Calculated properties

Q: What does r2SCAN give for orthorhombic CrPd3Au4 in Immm?
A: The energy of formation is -0.14 eV per atom.

Task: estimate the r²SCAN+rVV10 result for La5Sb2AsN in P4/mmm.
Answer: energy of formation -1.38 eV per atom

Task: estimate the r2SCAN result for tetragonal Mg2Pd4Pt2P in I4/mmm.
Answer: energy of formation -0.64 eV per atom

Task: estimate the r2SCAN result for tetragonal ordered Hf2In2.5Al0.5 in P4/m.
Answer: energy of formation -0.27 eV per atom